{"formula": "5-layer stack of BN in Ab Ca Bc Ca Ab stacking", "case": "sites lettered from the bottom, anions in capitals", "xc": "optB86b-vdW", "remark": "not checked against measurements", "mean on-site electrostatic potential of layer 2 with respect to that of layer 1 (layers labeled from the bottom) [mV]": -117.9, "mean on-site electrostatic potential of layer 3 with respect to that of layer 2 (layers labeled from the bottom) [mV]": -139.4, "mean on-site electrostatic potential of layer 4 with respect to that of layer 3 (layers labeled from the bottom) [mV]": 139.4, "mean on-site electrostatic potential of layer 5 with respect to that of layer 4 (layers labeled from the bottom) [mV]": 117.9}
{"formula": "a 3-layer stack of InSe in AbbA BccB CbbC stacking", "case": "sites lettered from the bottom, anions in capitals", "xc": "LDA", "remark": "not checked against measurements", "mean on-site electrostatic potential of layer 2 with respect to that of layer 1 (layers labeled from the bottom) [mV]": -0.2, "mean on-site electrostatic potential of layer 3 with respect to that of layer 2 (layers labeled from the bottom) [mV]": -15.7}
{"formula": "a 5-layer stack of WSe2 in AbA CaC AcA BaB AbA stacking", "case": "sites lettered from the bottom, anions in capitals", "xc": "HSE06 on r²SCAN+rVV10 geometries", "remark": "not checked against measurements", "mean on-site electrostatic potential of layer 2 with respect to that of layer 1 (layers labeled from the bottom) [mV]": 51.3, "mean on-site electrostatic potential of layer 3 with respect to that of layer 2 (layers labeled from the bottom) [mV]": 1.2, "mean on-site electrostatic potential of layer 4 with respect to that of layer 3 (layers labeled from the bottom) [mV]": 44.5, "mean on-site electrostatic potential of layer 5 with respect to that of layer 4 (layers labeled from the bottom) [mV]": -7.1}
{"formula": "a 4-layer stack of WS2 in AbA CaC AcA CaC stacking", "case": "sites lettered from the bottom, anions in capitals", "xc": "HSE06 on r²SCAN+rVV10 geometries", "remark": "not checked against measurements", "mean on-site electrostatic potential of layer 2 with respect to that of layer 1 (layers labeled from the bottom) [mV]": 54.3, "mean on-site electrostatic potential of layer 3 with respect to that of layer 2 (layers labeled from the bottom) [mV]": -0.1, "mean on-site electrostatic potential of layer 4 with respect to that of layer 3 (layers labeled from the bottom) [mV]": -6.1}
{"formula": "4-layer MoS2 with AbA BcB CaC BcB stacking", "case": "sites lettered from the bottom, anions in capitals", "xc": "LDA", "remark": "not checked against measurements", "mean on-site electrostatic potential of layer 2 with respect to that of layer 1 (layers labeled from the bottom) [mV]": -68.5, "mean on-site electrostatic potential of layer 3 with respect to that of layer 2 (layers labeled from the bottom) [mV]": -80.5, "mean on-site electrostatic potential of layer 4 with respect to that of layer 3 (layers labeled from the bottom) [mV]": 66.2}
{"formula": "a 4-layer stack of MoSe2 in AbA CaC AcA CbC stacking", "case": "sites lettered from the bottom, anions in capitals", "xc": "r²SCAN+rVV10", "remark": "not checked against measurements", "mean on-site electrostatic potential of layer 2 with respect to that of layer 1 (layers labeled from the bottom) [mV]": 54.5, "net electron transfer from layer 1 to the overlying layer 2 [×10¹² cm⁻²]": -1.58, "mean on-site electrostatic potential of layer 3 with respect to that of layer 2 (layers labeled from the bottom) [mV]": 0.0, "net electron transfer from layer 2 to the overlying layer 3 [×10¹² cm⁻²]": 0.00, "mean on-site electrostatic potential of layer 4 with respect to that of layer 3 (layers labeled from the bottom) [mV]": -54.5, "net electron transfer from layer 3 to the overlying layer 4 [×10¹² cm⁻²]": 1.58}
{"formula": "4-layer stack of H-MoTe2 in AbA CaC BcB CbC stacking", "case": "sites lettered from the bottom, anions in capitals", "xc": "HSE06 on r²SCAN+rVV10 geometries", "remark": "not checked against measurements", "mean on-site electrostatic potential of layer 2 with respect to that of layer 1 (layers labeled from the bottom) [mV]": 59.1, "mean on-site electrostatic potential of layer 3 with respect to that of layer 2 (layers labeled from the bottom) [mV]": 52.1, "mean on-site electrostatic potential of layer 4 with respect to that of layer 3 (layers labeled from the bottom) [mV]": -7.4}
{"formula": "5-layer stack of GaS in AbbA CaaC AbbA CaaC AbbA stacking", "case": "sites lettered from the bottom, anions in capitals", "xc": "LDA", "remark": "not checked against measurements", "mean on-site electrostatic potential of layer 2 with respect to that of layer 1 (layers labeled from the bottom) [mV]": 29.1, "mean on-site electrostatic potential of layer 3 with respect to that of layer 2 (layers labeled from the bottom) [mV]": -24.1, "mean on-site electrostatic potential of layer 4 with respect to that of layer 3 (layers labeled from the bottom) [mV]": 24.1, "mean on-site electrostatic potential of layer 5 with respect to that of layer 4 (layers labeled from the bottom) [mV]": -29.1}
{"formula": "a stack of α-In2Se3-type Ga2Se3 (fourfold side up), α-In2Se3-type Ga2Se3 (fourfold side down) and α-In2Se3-type Ga2Se3 (fourfold side down) (bottom to top) in AcBbA BaAcB AbBcA stacking", "case": "sites lettered from the bottom, anions in capitals", "xc": "r²SCAN+rVV10", "remark": "not checked against measurements; rough, as the gap is nearly or fully closed", "mean on-site electrostatic potential of layer 2 with respect to that of layer 1 (layers labeled from the bottom) [mV]": 21.5, "net electron transfer from layer 1 to the overlying layer 2 [×10¹² cm⁻²]": -0.32, "mean on-site electrostatic potential of layer 3 with respect to that of layer 2 (layers labeled from the bottom) [mV]": -1172.5, "net electron transfer from layer 2 to the overlying layer 3 [×10¹² cm⁻²]": -3.10}
{"formula": "stack of α-In2Se3 (fourfold side down), α-In2Se3 (fourfold side down) and α-In2Se3 (fourfold side up) (bottom to top) in AbBcA BcCaB CbAaC stacking", "case": "sites lettered from the bottom, anions in capitals", "xc": "r²SCAN+rVV10", "remark": "not checked against measurements; rough, as the gap is nearly or fully closed", "mean on-site electrostatic potential of layer 2 with respect to that of layer 1 (layers labeled from the bottom) [mV]": -1141.4, "net electron transfer from layer 1 to the overlying layer 2 [×10¹² cm⁻²]": -4.96, "mean on-site electrostatic potential of layer 3 with respect to that of layer 2 (layers labeled from the bottom) [mV]": 56.8, "net electron transfer from layer 2 to the overlying layer 3 [×10¹² cm⁻²]": -1.67}
{"formula": "stack of α-In2Se3-type In2S3 (fourfold side up), α-In2Se3-type In2S3 (fourfold side down) and α-In2Se3-type In2S3 (fourfold side down) (bottom to top) in AcBbA BaAcB AbBcA stacking", "case": "sites lettered from the bottom, anions in capitals", "xc": "rev-vdW-DF2", "remark": "not checked against measurements; rough, as the gap is nearly or fully closed", "mean on-site electrostatic potential of layer 2 with respect to that of layer 1 (layers labeled from the bottom) [mV]": 125.9, "mean on-site electrostatic potential of layer 3 with respect to that of layer 2 (layers labeled from the bottom) [mV]": -1149.6}